First-principles data

Within TASK, N-vacancy defect near the interface between Al₂O₃ and Al₀.₂₅Ga₀.₇₅N(0001) (4.0 Å into Al₀.₂₅Ga₀.₇₅N from interface 1, Ga face (0001) of Al₀.₂₅Ga₀.₇₅N against Al₂O₃, site bonded to 2 Al + 2 Ga) (remark: one site in one model; the same calculation in HSE06 missed its lab check) is found to have a +3/+1 trap level above the Al₀.₂₅Ga₀.₇₅N valence band edge of 0.00 eV, a +1/0 trap level above the Al₀.₂₅Ga₀.₇₅N valence band edge of 2.92 eV and a 0/-1 trap level above the Al₀.₂₅Ga₀.₇₅N valence band edge of 3.18 eV.
a three-N-backed Al dangling-bond trap near Si₃N₄ on polar-face Al₀.₂₅Ga₀.₇₅N (in the Al₀.₂₅Ga₀.₇₅N layer, 0.7 Å from its metal-polar (0001) boundary with Si₃N₄ (interface 1)) was studied in hybrid DFT (HSE06) (remark: one site in one model; one charge is only metastable; this method failed its lab check on Si and SiC), where its 0/-1 trap level above the Al₀.₂₅Ga₀.₇₅N valence band edge equals 4.01 eV, its conduction band minimum of Al₀.₂₅Ga₀.₇₅N minus the (0/-1) charge transition level equals -0.29 eV, its trap energy ET − EV for the 0/-1 transition, with respect to the a-Si₃N₄ valence band equals 3.27 eV and its Ec − E(0/-1), amorphous Si₃N₄ equals 1.18 eV.
a near-interface N dangling bond back-bonded to two Al and one Ga for SiO₂ on polar Al₀.₂₅Ga₀.₇₅N faces (at a depth of 1.0 Å in Al₀.₂₅Ga₀.₇₅N, measured from interface 2 between its N face (000-1) and SiO₂) was studied in hybrid DFT (HSE06) (remark: one site in one model; this method failed its lab check on Si and SiC), where its 0/-1 trap level above the Al₀.₂₅Ga₀.₇₅N valence band edge equals 1.78 eV, its conduction band minimum of Al₀.₂₅Ga₀.₇₅N minus the (0/-1) charge transition level equals 1.94 eV, its trap energy ET − EV for the 0/-1 transition, with respect to the a-SiO₂ valence band equals 2.67 eV and its Ec − E(0/-1), amorphous SiO₂ equals 4.81 eV.